Compound & Symmetry & Case & Method & Remark & E_b,p (classical, CC diagram, q = +1 before capture) [eV] & Marcus barrier for hole capture in charge state +1 [eV] \\
\hline
4H-silicon carbide & P6₃mc, No. 186 & F(C) defect, at a cubic (k) C lattice site, total spin moment 1 μB in the +2 charge state and 0 μB in the +1 charge state & DFT (r2SCAN) & one charge is never the lowest (negative U); such barriers missed their lab check, and real ones can be far lower & 0.02 & 0.00 \\